Calculated properties

monoclinic Bi₂O₆S (C2/c) by r2SCAN+rVV10 -> magnetic moment 0.00 μB per atom
trigonal Dy₂O₂Se (P3̄m1) by r²SCAN (remark: 4f moments left out) -> magnetic moment 0.00 μB per atom